DFT results

1. monoclinic NH$_4$HS$_2$O$_7$ [P2$_1$/c]: r2SCAN+rVV10 mean Bader atomic volume of nitrogen 14.6 Å3, mean Bader atomic volume of hydrogen 2.3 Å3, mean Bader atomic volume of sulfur 3.8 Å3, mean Bader atomic volume of oxygen 16.8 Å3